r2SCAN+rVV10 with HSE06 band edges predicts that orthorhombic NaAlF₄(010) contacted by hexagonal NdGa₂(0001) (remark: this method failed a lab check: a barrier's change between two metals on one substrate; 4f levels left out) has an electron injection barrier of 0.482 eV and a hole injection barrier of 8.81 eV.

r2SCAN with HSE06 band edges predicts that Ta/Ga₂AsSb(001) (remark: this method failed a lab check: a barrier's change between two contacts on one III–V crystal; this method failed a lab check: a barrier's change between two nitrides or other such compounds on Si or Ge) has an electron injection barrier of 0.225 eV and a hole injection barrier of 0.187 eV.